DFT-r2SCAN predicts that Co6In5Al (Cmmm) has a crystal density of 9.136 g/cm^3, an average nearest-neighbor distance of 2.603 Å, an a-axis lattice constant of 4.334 Å, a length of lattice vector b of 13.03 Å, a cell length c of 6.147 Å and an average distance from the In site to its 8 nearest neighbors of 2.674 Å.

DFT-HSE06 gives Ba2SrTa2O8 (R-3m) a crystal density of 6.336 g/cm^3, an average nearest-neighbor distance of 2.007 Å, an a-axis lattice constant of 6.086 Å, a cell length c of 20.89 Å and an average distance from the Ta site to its 4 nearest neighbors of 1.848 Å.

As measured, unstrained YN (cubic, Fm-3m) has a density of 5.87 g/cm³. DFT-HSE06 gives rocksalt YN (+2% uniaxial strain along [001]) a crystal density of 5.808 g/cm^3, an average nearest-neighbor distance of 2.431 Å, a distance from yttrium to the closest atom in its first coordination shell of 2.431 Å, a longest Y bond length in the first coordination shell of 2.490 Å and an average transverse strain of -0.406 %.

r2SCAN+rVV10 predicts that CrOBrCl3 (P1) has a crystal density of 3.313 g/cm^3, an average nearest-neighbor distance of 2.031 Å, an a-axis lattice constant of 6.060 Å, a length of lattice vector b of 6.267 Å, a cell length c of 7.680 Å and an average first-shell bond length around the Cr site of 1.585 Å.

HSE06+D3 predicts that C4H9NSe3 (P2_12_12_1) has a crystal density of 2.212 g/cm^3, an average nearest-neighbor distance of 1.232 Å, an a-axis lattice constant of 6.391 Å, a length of lattice vector b of 8.343 Å, a cell length c of 17.35 Å and an average first-shell bond length around the Se site of 1.696 Å.

Experimentally, CaC2 (I4/mmm) has a density of 2.22 g/cm³ (specific gravity). DFT-PBEsol gives CaC2 (P-1) (started as P-1 (form 1)) a crystal density of 2.292 g/cm^3, an average nearest-neighbor distance of 1.691 Å, an a-axis lattice constant of 3.825 Å, a length of lattice vector b of 3.848 Å, a cell length c of 4.001 Å and a d_min(Ca–any atom) of 2.550 Å.

DFT-r2SCAN gives CaCu4In (F-43m) (+1% biaxial strain in the (110) plane) a crystal density of 7.204 g/cm^3, an average nearest-neighbor distance of 2.674 Å, a distance from indium to the closest atom in its first coordination shell of 2.964 Å, a longest In bond length in the first coordination shell of 3.138 Å and a perpendicular strain ε⊥ along the (110) normal of -0.805 %.

Experimentally, Se (gray, hexagonal, P3121) at ambient pressure has a density of 4.809 g/cm³. rev-vdW-DF2 gives Se (P-1) (at 1 GPa) a crystal density of 4.695 g/cm^3, an average nearest-neighbor distance of 2.372 Å and an average distance from the Se site to its 2 nearest neighbors of 2.392 Å.

r2SCAN+D3(BJ) predicts that CuAsSeTe (R-3m) has a crystal density of 6.337 g/cm^3, an average nearest-neighbor distance of 2.610 Å, an a-axis lattice constant of 3.977 Å, a cell length c of 39.60 Å and an average distance from the As site to its 3 nearest neighbors of 2.636 Å.

DFT-r2SCAN gives W3In (P4/mmm) a crystal density of 16.18 g/cm^3, an average nearest-neighbor distance of 2.767 Å, an a-axis lattice constant of 3.357 Å, a cell length c of 6.069 Å and an average first-shell bond length around the W site of 2.873 Å.

DFT-r2SCAN predicts that In3Ga3N2As4 (P3m1) has a crystal density of 5.791 g/cm^3, an average nearest-neighbor distance of 2.299 Å, an a-axis lattice constant of 3.899 Å, a cell length c of 19.19 Å and an average distance from the N site to its 4 nearest neighbors of 2.251 Å.

DFT-HSE06 gives MgHgZn3Se5 (Imm2) a crystal density of 5.433 g/cm^3, an average nearest-neighbor distance of 2.506 Å, an a-axis lattice constant of 4.120 Å, a length of lattice vector b of 4.120 Å, a cell length c of 29.38 Å and an average distance from the Hg site to its 4 nearest neighbors of 2.653 Å.